DFT results

According to GGA-PBEsol, NbPd<sub>6</sub>Au<sub>2</sub> (Immm) has a calculated band gap of 0.00 eV.
At the rev-vdW-DF2 level, a neutral selenium-site vacancy (site 2 of 6) in TaW<sub>3</sub>S<sub>2</sub>Se<sub>6</sub> (P3m1) (36 atoms/cell) (remark: doubtful: the average over energy may be far from the value at the Fermi level itself, and can even change the other way) shows a density of states within about 0.4 eV of the Fermi level of 0.245 states/eV per atom.
At the PBEsol+DMFT level, a (110) slab of ScHfRhCo (F-43m) (11.2 Å thick film) shows a largest lasting moment of a d shell in the paramagnet of 0.296 μB, a largest instantaneous moment of a d shell of 1.475 μB and a mass enhancement of the quasiparticles of 1.283.
At the HSE level, the (11-20) surface of Hg3S2Se (P3m1) (8.4 Å film) (remark: doubtful: the cells may differ in a second way, such as a distortion that only some of them made, so their differences needn't come from the stated change) shows an ionization energy of 5.98 eV.